{"compound": "amorphous SiO2 surface bearing 4.1 OH groups per nm²", "system": "reaction [C4H10O3P]* + Mo(CO)6 → [C4H10O3P]Mo(CO)5* + CO at a full inhibitor layer of butylphosphonic acid (bound by BuPO3H2 + OH* → PC4H10O3* + H2O; 3.4 per nm²), less one molecule per cell,, A = 1.45 nm², P = 10 Pa", "method": "transition-state theory on optB88-vdW//r2SCAN+rVV10", "remark": "not checked against measurements; an unconfirmed saddle; one patch of a glass that a learned potential made; the separated products may be too high; the slab has a lower form; with estimated vibrations", "log10 of the net rate per site in s⁻¹, ignoring competing reactions (150 °C)": -3.4, "log10 of the net rate per site in s⁻¹, ignoring competing reactions (250 °C)": -1.6, "log10 of the net rate per site in s⁻¹, ignoring competing reactions (350 °C)": -1.4}